Calculated properties

With HSE06, we obtain for barium orthogermanate (space group #139) (+2% uniaxial strain along [001]) a lowest zone-center optical phonon frequency (negative if imaginary) of 100.3 1/cm.